First-principles data

According to r2SCAN+rVV10, Ba$_{2}$Bi$_{2}$O$_{2}$Se$_{3}$ (C2/m) (calculated at 300 K) has an a-axis κ$_{ph}$ within one 100 nm crystallite of 0.82 W/mK, a grain-interior phonon thermal conductivity parallel to b at 100 nm grain size of 2.2 W/mK and a lattice contribution to the thermal conductivity along c within one grain of size 100 nm of 0.83 W/mK.
At the r2SCAN+U level, CrV(PO$_{4}$)$_{2}$F$_{2}$ (P$\bar{1}$) (calculated at 300 K) shows a percentage ratio of third-order to harmonic forces under classical thermal sampling of 15, a Γ$_{4ph}$ as a percentage of Γ$_{total}$ for heat-carrying phonons of 7 and a tunnelling contribution as a percentage of thermal conductivity of 4.
According to DFT (r2SCAN), cesium lithium sulfate (CsLiSO$_{4}$) (P2$_{1}$/c) has a band center of the strongest IR absorption of 1117 cm-1, an integrated molar absorption coefficient of the strongest IR band of 780 km/mol, a total intensity of the IR-active modes of 3442 km/mol and a highest polar LO phonon frequency of 1216 cm-1.
According to r2SCAN+U, Fe3TeO8 (P2) (at 600 K) has an ω at 50% κ$_{ph}$ accumulation (100 nm grains) of 99 cm-1 and an ω at 90% κ$_{ph}$ accumulation (100 nm grains) of 266 cm-1.
At the DFT (r2SCAN) level, BaMgO$_{2}$ (P3$_{1}$21) (calculated at 300 K) shows an upper cut-off frequency enclosing 50% of the integrated spectral thermal conductivity κ(ω) of 45 cm-1 and an upper cut-off frequency enclosing 90% of the integrated spectral thermal conductivity κ(ω) of 236 cm-1.
According to DFT (r2SCAN), zinc-blende GaN (F-43m) (at 300 K) has a lattice thermal conductivity (k$_{L}$) of 220 W/mK, an isotope-pure lattice thermal conductivity (LTC) of 320 W/mK, a lattice thermal conductivity of a polycrystal with 100 nm grains of 67 W/mK, a lattice thermal diffusivity (D$_{lat}$) of 88 mm²/s, a constant-volume volumetric heat capacity ρc_v of 2.56 MJ/(m³ K) and a heat-capacity-weighted anharmonic phonon linewidth as a percentage of frequency of 0.16. In experiments on GaN (hexagonal, P63mc), the thermal conductivity is 210 W/(m K).
At the r2SCAN and HSE06 level, copper niobate (CuNb$_{2}$O$_{6}$) (C2/m) shows an ion-clamped dielectric constant of 4.53, an optical refractive index of 2.13, a birefringence magnitude of 0.138, an electronic zero-frequency reflectivity R(0) of 0.130, an electronic polarisability of 14.0 Å³ per formula unit and a highest polar LO phonon frequency of 911 cm-1.
At the DFT (r2SCAN) level, Ba$_{4}$InNbO$_{8}$ (Cmmm) (calculated at 300 K) shows a lattice thermal conductivity along the a axis of 3.3 W/mK, a phonon thermal conductivity along b of 2.7 W/mK and a LTC along the c-axis of 3.1 W/mK.
According to DFT (r2SCAN), TlCr$_{3}$S$_{5}$ (C2/m) (calculated at 600 K) has a lattice thermal conductivity along the a axis of 0.67 W/mK, a phonon thermal conductivity along b of 3.0 W/mK and a LTC along the c-axis of 1.0 W/mK.
At the DFT (r2SCAN) level, D024 ZrPd3 (P63/mmc) shows a maximum phonon wavenumber of 212 cm-1, a first moment of the normalized phonon density of states of 146 cm-1, a Debye temperature from the mean phonon frequency of 279 K, a max. phononic bandgap width of 0 cm-1, an E$_{ZPE}$ of 27.1 meV/atom and a constant-volume specific heat (Cv, 298 K) of 0.233 kJ/(kg K).
According to DFT (r2SCAN), YPd2Si2 (I4/mmm) has a pressure coefficient dω/dp of the highest optical phonon of 7.5 cm-1/GPa, a mode gamma of the highest-energy phonon of 2.37, a minimum of −∂ln ω$_{i}$/∂ln V over modes with ω$_{i}$ ≥ 50 cm-1 of 1.3 and an incompressibility of 139 GPa.
According to DFT (r2SCAN), Mg$_{2}$SnSiN$_{4}$ (I$\bar{4}$2m) has a mean energy of the longitudinal polar phonons of 90 meV.
According to HSE06 + spin-orbit coupling, electrons in SrMg$_{2}$Bi$_{2}$ (P$\bar{3}$m1) has a maximum S²σ/τ at 300 K of 16 ×10¹⁰ W/(m K² s), a maximum S²σ/τ at 600 K of 48 ×10¹⁰ W/(m K² s) and a maximum S²σ/τ at 900 K of 83 ×10¹⁰ W/(m K² s).
At the r2SCAN+rVV10 and r2SCAN level, Sn$_{4}$TeS$_{3}$ (Pm) (remark: signs depend on the cell's orientation) shows a d31 coefficient of 8.2 pC/N, a d32 coefficient of 0.5 pC/N, a d33 coefficient of -18.0 pC/N and a d35 coefficient of 12.8 pC/N.
According to HSE06 + spin-orbit coupling, indium(III) selenide (In$_{2}$Se$_{3}$) (P$\bar{3}$m1) has an undoped electrical conductivity over relaxation time along the a axis at 600 K of 0.064 ×10¹⁸ per Ω m s, an undoped electrical conductivity over relaxation time along the a axis at 900 K of 0.77 ×10¹⁸ per Ω m s, an intrinsic σ/τ along c at 600 K of 0.068 ×10¹⁸ per Ω m s and an intrinsic σ/τ along c at 900 K of 0.75 ×10¹⁸ per Ω m s.
According to DFT (r2SCAN), MgZn2F6 (P-31m) (at 300 K) has an upper cut-off frequency enclosing 50% of the integrated spectral thermal conductivity κ(ω) of 72 cm-1 and an upper cut-off frequency enclosing 90% of the integrated spectral thermal conductivity κ(ω) of 236 cm-1.